First-principles data

According to HSE06, C<sub>i</sub> in a-Al<sub>2</sub>O<sub>3</sub> (remark: this method missed its lab check; a learned potential made the glass; often inside a band) has a standard deviation over sites of the vertical level above valence band (charge 0 to -1) of 0.45 eV and a standard deviation over sites of the vertical level above valence band (charge -1 to -2) of 0.49 eV.
According to r2SCAN, a-Hf<sub>21.9</sub>Ti<sub>7.2</sub>Al<sub>5.1</sub>O<sub>65.8</sub> (remark: a learned potential made the glass) has a static dielectric constant of 18.554.
According to r2SCAN+rVV10, a-GeSbTeS (atomic ratio Ge:Sb:Te:S = 5:27:56:12) (remark: a learned potential made the glass) has a density of 5.48 g/cm³.
At the r2SCAN+rVV10 level, a-B<sub>29.4</sub>Ca<sub>13.2</sub>O<sub>57.4</sub> (remark: a learned potential made the glass; this method failed its lab check; its conductivities tend to be low) shows a Allen-Feldman thermal conductivity at 300 K of 0.731 W/(m K) and a thermal diffusivity at 300 K of 0.348 mm²/s.
At the r2SCAN+rVV10 level, a-La<sub>15.9</sub>Nb<sub>13.8</sub>Al<sub>4.8</sub>O<sub>65.5</sub> (remark: a learned potential made the glass) shows a density of 5.328 g/cm³, a Young's modulus of 87.235 GPa, a mean coordination of the cations of 6.289, a mean bond length of 2.243 Å and a formation energy of -3.353 eV/atom.
At the r2SCAN+rVV10 level, a-Zn<sub>35.1</sub>Zr<sub>5.9</sub>Ge<sub>4.1</sub>O<sub>55</sub> (remark: a learned potential made the glass) shows a density of 5.491 g/cm³, a Young's modulus of 98.849 GPa, a mean coordination of the cations of 4.507, a mean bond length of 1.993 Å and a formation energy of -1.955 eV/atom.
At the r2SCAN level, a-Al<sub>25.9</sub>Si<sub>6.6</sub>La<sub>6.2</sub>O<sub>61.3</sub> (remark: a learned potential made the glass) shows a static dielectric constant of 10.124.
At the r2SCAN+rVV10 level, a-Ta<sub>18.8</sub>Ga<sub>13.6</sub>O<sub>67.5</sub> (remark: a learned potential made the glass) shows a harmonic heat capacity (500 K) of 0.403 J/(g K) and a harmonic heat capacity (600 K) of 0.418 J/(g K).